At the r²SCAN level, Be on AlP(110) shows an interfacial energy per unit area (γ_int) of 1.85 J m-2.
According to r²SCAN, YIr2 on CdS(0001) has an interfacial energy per unit area (γ_int) of -0.34 J m-2.